Computed values

With r²SCAN+rVV10, we obtain for a (332)-oriented surface of Gd<sub>4</sub>As<sub>3</sub> (space group No. 220) an E<sub>surf</sub> of 1.29 J/m2.

With r²SCAN, we obtain for hcp magnesium (space group No. 194) (NSP calculation) a crystallographic density D<sub>x</sub> of 1.79 g/cc, a crystal binding energy relative to isolated atoms of 1.71 eV/atom and a total density of states (TDOS) at E<sub>F</sub> of 0.365 per eV per atom. In the lab, Mg (P63/mmc) shows a cohesive energy of 1.53 eV per atom (sublimation energy). In the lab, Mg (hex, P63/mmc) shows a density of 1.74 g/cm³.

With r²SCAN, we obtain for Bi<sub>2</sub>Zr<sub>4</sub>O<sub>11</sub> (space group No. 15) a smallest principal value of the conduction-band effective mass tensor of 0.57 mₑ, a heaviest principal electron mass of 1.22 mₑ, a vertical energy gap from the conduction band edge to the next band up of 0.22 eV, a minimum interband spacing to the next-higher band over near-edge electron states of 0.03 eV, an absolute CBM offset between spin channels of 0.00 eV and a hole effective mass in the lightest direction of 2.11 mₑ.

With r²SCAN, we obtain for TiTa2W2Cu2 (space group I4/mmm) a net magnetization of 0.00 μB/atom.

Calculations on AgGa<sub>2</sub> (space group No. 123) with r²SCAN+rVV10 yield a volume of 17.6 Å³/atom.

With DFT-LDA, we obtain for CaRh<sub>2</sub>Ge<sub>2</sub> (space group No. 139) a volume of 17.1 Å³/atom.

Calculations on a (170)-oriented surface of MoSiB (space group No. 63) with r²SCAN yield a workfunction of 4.57 eV.

Calculations on ZnMn2F6 (space group P42/mnm) with r²SCAN+U yield a net magnetization of 0.00 μB/atom.

Calculations on Hg3BeSe4 (space group I-42m) with a search for surface states (r²SCAN) (remark: may differ on a face or cut of like energy) yield a computed band gap narrowing due to unoccupied surface states of 0.00 eV, a computed in-gap extent of occupied surface states above the bulk VBM of 0.00 eV and a computed part of the energy gap E<sub>g</sub> taken up by surface states of 0.00 eV.

Calculations on Mg<sub>2</sub>NiIrO<sub>6</sub> (space group No. 14) with r²SCAN yield an E<sub>form</sub> of -1.70 eV/atom.

Calculations on CaPd2Si2 (space group I4/mmm) with r²SCAN yield a net magnetization of 0.00 μB/atom.

With HSE, we obtain for Zn7IrO4(O2)6 (space group P1) a computed band gap E<sub>g</sub> of 1.46 eV.

With r²SCAN, we obtain for the point defect N<sub>i</sub> in HfTa<sub>2</sub>N (space group No. 129) (remark: sensitive to the k-mesh) a N–host binding energy for a single guest atom of 3.06 eV.

Calculations on Fe6Ga2Al (space group C2/m) with r²SCAN yield a maximum on-site magnetic moment of 2.73 μB, a magnetization of 1.58 T, an abs(P(E<sub>F</sub>)) of 10 % and an energetic preference for ferromagnetism over the lowest-lying alternative ordering of 63 meV per magnetic atom.

Calculations on monoclinic K3ErF6 (space group P21/c) with r²SCAN yield a self-trapped hole (STH) level above E<sub>v</sub> of 5.26 eV, an energy gain upon hole self-trapping of 2.18 eV and an activation energy for hole hopping of 0.183 eV.

Calculations on KAg<sub>2</sub>NbSe<sub>4</sub> (space group No. 40) with r²SCAN+rVV10 yield a net magnetization of 0.00 μB/atom.

With r²SCAN, we obtain for ScFe<sub>3</sub>Co<sub>8</sub>Ga<sub>4</sub> (space group No. 166) a maximum on-site magnetic moment of 2.95 μB, a magnetization of 0.97 T, an abs(P(E<sub>F</sub>)) of 16 % and an energetic preference for ferromagnetism over the lowest-lying alternative ordering of 9 meV per magnetic atom.

With r²SCAN, we obtain for a (100)-oriented surface of diniobium carbide (space group No. 227) a workfunction of 3.92 eV.

With r²SCANh, we obtain for Mg<sub>3</sub>Hg<sub>12</sub>RuS<sub>16</sub> (space group No. 217) a maximum on-site magnetic moment of 2.54 μB and a magnetization of 0.06 T.

With r²SCAN, we obtain for the (100) surface of TbAl4 (space group Imma) an E<sub>surf</sub> of 1.22 J/m2.

With r²SCAN, we obtain for CsAu<sub>3</sub>Si<sub>2</sub> (space group No. 59) a computed band gap E<sub>g</sub> of 0.00 eV.

With r²SCAN, we obtain for chalcopyrite silver aluminum telluride an E<sub>form</sub> of the lowest-energy stoichiometric antisite pair of 1.32 eV.

With GGA-PBEsol, we obtain for LiSrHf<sub>7</sub>O<sub>16</sub> (space group No. 1) (remark: the magnetic order is undecided) a net magnetization of 0.03 μB/atom.

Calculations on Y<sub>2</sub>CoIn<sub>6</sub> (space group No. 65) with r²SCAN yield a net magnetization of 0.00 μB/atom.

Calculations on Ca<sub>3</sub>AgAl<sub>3</sub>Ge<sub>2</sub> (space group No. 189) with r²SCAN+rVV10 yield a computed band gap E<sub>g</sub> of 0.00 eV.

Calculations on a (30-1)-oriented surface of Cu<sub>2</sub>ZnSiTe<sub>2</sub>Se<sub>2</sub> (space group No. 5) with r²SCAN+rVV10 yield an E<sub>surf</sub> of 0.55 J/m2.

With HSE, we obtain for Ca2TiO4 (space group Pbam) a volume of 12.1 Å³/atom.

Calculations on Ni<sub>8</sub>Zn<sub>8</sub>CSb<sub>8</sub> (space group No. 44) (NSP calculation) with r²SCAN yield a volume of 16.8 Å³/atom.

With r²SCAN, we obtain for SrGdRh<sub>4</sub> (space group No. 216) a current spin polarization P (majority minus minority) of -12 %, a minimum plasma frequency over all directions of 4.45 eV, a maximum plasma frequency over all directions of 4.45 eV, a bulk resistivity times mean free path, ρ<sub>0λ</sub> of 12.1 10⁻¹⁶ Ω m², a best-axis ρλ product of 12.1 10⁻¹⁶ Ω m² and a ρλ along the worst axis of 12.1 10⁻¹⁶ Ω m².

With r²SCAN+rVV10, we obtain for the point defect Vac<sub>Se</sub><sup>×</sup> in AgCuCdSnSe<sub>4</sub> (space group No. 82) (Se-rich growth conditions) a defect formation enthalpy ΔH<sub>f</sub> of 1.74 eV.

With optB86b-vdW, we obtain for Sr<sub>3</sub>Ir (space group No. 62) a crystallographic density D<sub>x</sub> of 5.54 g/cc, an energy above the convex hull of competing phases of 4 meV atom⁻¹ and a total density of states (TDOS) at E<sub>F</sub> of 0.59 per eV per atom.

Calculations on the point defect Cu<sub>Mg</sub> in Mg<sub>2</sub>CdSeS<sub>2</sub> (space group No. 36) with r²SCAN+rVV10, against HSE06's band edges yield a position of the defect's donor level below E<sub>CBM</sub> of 2.99 eV, an acceptor ionisation energy (E<sub>A</sub> − E<sub>V</sub>) of 1.59 eV and a deepest defect energy level (above the VBM or below the CBM, whichever is closer) of 1.59 eV.